an O vacancy with added 2 H near the interface of orthorhombic Hf0.5Zr0.5O2(100) on amorphous Al2O3, 0.7 Å into the amorphous Al2O3 from interface 1 by HSE06 (remark: one site in one model; a lower structure may be missing; the passivant doesn't stay bonded at the defect; not checked against measurements) => binding energy (positive if bound) relative to 2 separate atoms of interstitial H 5.4 Å into the amorphous Al2O3 (Fermi level at the VBM of orthorhombic Hf0.5Zr0.5O2) -1.17 eV